1. Sn8PdCuLa4 [Cm]: r2SCAN volume 27.2 Å^3/atom
2. AuAgN2O6 [P2]: PBEsol volume 13.2 Å^3/atom